Simulation summary

Mg at a Σ = 13 (320)[001] symmetric tilt GB in face-centred cubic Cu, 1 solute atom per 0.69 nm² by RPBE (remark: the same calculation in r2SCAN missed its lab check) => solute segregation energy to the lowest-energy site from a substitutional site in bulk Cu (negative if bound) -0.62 eV
methylated amorphous SiO2 (a model of SiOCH), with 2.8 Si-CH3 and 1.4 OH per nm², pivalic acid adsorbed, 1.45 nm² cell by transition-state theory on ωB97M-V//r²SCAN+rVV10 (remark: not checked against measurements; one patch of a glass that a learned potential made; the slab may have a lower form) => molecular desorption activation energy from the local Arrhenius slope at 250 °C 0.81 eV, common logarithm of k_des in s⁻¹ for the molecularly adsorbed species leaving intact at 150 °C 8.0, common logarithm of k_des in s⁻¹ for the molecularly adsorbed species leaving intact at 250 °C 9.8, common logarithm of k_des in s⁻¹ for the molecularly adsorbed species leaving intact at 350 °C 11.1, common logarithm of k_des in s⁻¹ for the molecularly adsorbed species leaving intact at 450 °C 11.9